DFT results

We ran r2SCAN+rVV10 on the reaction Ru(tmm)(CO)3 → Ru(tmm)(CO)2* + CO* (Ru(tmm)(CO)3 = tricarbonyl(trimethylenemethane)ruthenium) at a full inhibitor layer of ethanol (bound by EtOH → C2H5O* + ½ H2; 5.7 per nm²), less one molecule per cell, on bare ruthenium(0001) (simulation cell cross-section 1.57 nm²) (remark: not checked against measurements; the inhibitors move aside, over an unknown barrier) and found that its ΔEr for forming the adsorbed products from the non-interacting reactants is -1.95 eV.
When SiH3* dissociation to SiH2* + H* on the CoSi2(110) surface exposing both Co and Si is calculated with RPBE//rev-vdW-DF2 (remark: not checked against measurements), the reaction energy E_rxn, non-interacting separate adsorbates is 0.06 eV.
When the reaction Si2H6* → 2 SiH3* on Ni-terminated δ-Ni2Si(100) (axes b < a < c) is calculated with r2SCAN+rVV10//rev-vdW-DF2 (remark: not checked against measurements), the reaction energy E_rxn, non-interacting separate adsorbates is -1.06 eV.
When the reaction HfCl4 → HfCl3* + Cl* at a full inhibitor layer of ethanol (bound by EtOH + OH* → C2H5O* + H2O; 5.6 per nm²), less one molecule per cell, on Cu2O(100) surface bearing 5.6 bridging OH groups per nm², representing the native oxide of copper (simulation cell cross-section 1.43 nm²) is calculated with rev-vdW-DF2//r2SCAN+rVV10 (remark: not checked against measurements; a product has no bond to the surface, and might desorb), the ΔEr for forming the adsorbed products from the non-interacting reactants is -1.43 eV.
We ran HSE06-D3(BJ)//r2SCAN+rVV10 on the reaction O-[C3H9Si]* + MoO2Cl2 → O-MoOCl2(O[C3H9Si])* at a full inhibitor layer of (dimethylamino)trimethylsilane (bound by SiMe3(NMe2) + H* → SiC3H9* + C2H7N; 2.7 per nm²), less one molecule per cell, on a-Al2O3 (7.2 OH/nm²) (simulation cell cross-section 1.11 nm²) (remark: not checked against measurements; one patch of a glass that a learned potential made; the slab has a lower form) and found that its ΔEr for forming the adsorbed products from the non-interacting reactants is -1.46 eV.
When the reaction Si-H + H2 → Si-H + H2 of one molecule with one Si-H bond in non-crystalline SiCN hydrogenated to 39 at.% H (cell formula Si36N22C28H54) (one typical bond, r(Si–H) = 1.49 Å, CN(attacked Si) = 1 H + 1 N + 2 C, CN(leaving H) = 1 Si) is calculated with PBE0-D3(BJ) on r2SCAN+rVV10 geometries (remark: the same calculation in r2SCAN+rVV10 missed its lab check on reaction energies; the glass is a bond-switching model; an exchange, so it measures only a rearrangement of the glass), the E(reacted glass) + E(gas-phase by-product) − E(pristine glass) − E(gas-phase reactant) is 0.00 eV.
When H loss from cyclo[C(CH3)CH2CH2CHCHCH]* to the surface, giving cyclo[C(CH3)CH2CHCHCHCH]* + H*, on Mo(110) is calculated with optB88-vdW//rev-vdW-DF2 (remark: not checked against measurements), the reaction energy E_rxn, non-interacting separate adsorbates is -0.51 eV.
When the reaction Ir(CH3C(O)CC(CH3)O)(acac)2* → Ir(acac)2* + CH3C(O)CC(CH3)O* on Ir(111) (acac: acetylacetonate) is calculated with optB88-vdW//rev-vdW-DF2 (remark: this method puts whole depositions too far uphill), the reaction energy E_rxn, non-interacting separate adsorbates is -0.45 eV.